First-principles data

Crystal & Symmetry & Case & Functional & Total magnetic moment per atom [μB/atom] \\
\hline
CrVO3 & R32 & +2% equibiaxial strain in (0001) & PBE & 0.00 \\
chromium niobate (CrNbO4) & Cmmm & - & PBE & 0.50 \\